GaAl3N4 [Pm], Si substituting for Al (site 1 of 3), 1 in 12 by r²SCAN → ΔE_sub 3.40 eV
alpha-CaF2, Cl dopant on a F site, 1 in 32 by r2SCAN+rVV10 → ΔE_sub 3.47 eV
tetragonal KAu4Sn2 [I4/mcm], Na dopant on a K site, 1 in 4 by r²SCAN (remark: doubtful) → ΔE_sub 0.33 eV
R8 Ge [R-3], substitutional P (site 2 of 2), 1 in 32 by r2SCAN+SOC (remark: doubtful: it includes the strain energy of another functional's geometry) → ΔE_sub 0.35 eV
tetragonal BaGa2 [P4/nmm], Cd dopant on a Ga site (site 2 of 2), 1 in 16 by PBE (remark: doubtful: it includes the strain energy of another functional's geometry) → ΔE_sub 0.45 eV
cubic Be4Te3Se [P-43m], As dopant on a Te site, 1 in 12 by PBEsol (remark: doubtful) → ΔE_sub 1.08 eV
trigonal NbSiC2 [P3m1], P dopant on a C site (site 5 of 6), 1 in 18 by PET-MAD-S 1.6 (machine-learned potential) → ΔE_sub 0.22 eV
Mg2Hg2TeSe3 [R3m], I substituting for Se (site 2 of 3), 1 in 12 by MACE-MPA-0 (machine-learned potential) → ΔE_sub 0.16 eV
monoclinic LuScSi2O7 [C2], Ca dopant on a Sc site, 1 in 4 by RPBE (remark: doubtful: it includes the strain energy of another functional's geometry) → ΔE_sub 3.35 eV
InAlSb2 [R3m], Hg substituting for Al, 1 in 7 by SevenNet-0+D3(BJ) (machine-learned potential) → ΔE_sub 0.28 eV
orthorhombic W3MoSe4Te4 [Pmm2], Bi dopant on a Te site (next to 1 Mo and 2 W), 1 in 8 by LDA (remark: doubtful: it includes the strain energy of another functional's geometry) → ΔE_sub 1.54 eV
orthorhombic Ga2AlAs2Sb [Pmn21], P dopant on a Sb site, 1 in 4 by PBE+D3(BJ) (remark: doubtful: it includes the strain energy of another functional's geometry) → ΔE_sub -0.59 eV